rutile tin dioxide, tungsten-for-tin substitution (W_Sn), q = +2 by PBEsol → distance between W and its 4 nearest O neighbours 1.93 Å, W–O bond-stretching force constant (4 nearest O neighbours) 9.7 eV/Å², tungsten–oxygen separation for the 5th to 6th closest neighbouring oxygen atoms 1.96 Å, W–O stretching force constant for the 5th to 6th nearest O atoms 7.0 eV/Å²
CuAl2-type AgIn₂, single-crystalline, (001) top surface, in-plane current with I ⟂ [100], specularity parameter p = 0 at all surfaces by r²SCAN + a Boltzmann size-effect model (remark: not checked against measurements; its bulk resistivity comes from a calculation that missed its lab check) → line resistivity at 295 K (5 nm CD, aspect ratio 1) 35.1 uOhm cm, line resistivity at 295 K (10 nm CD, aspect ratio 1) 23.5 uOhm cm, line resistivity at 295 K (20 nm CD, aspect ratio 1) 17.8 uOhm cm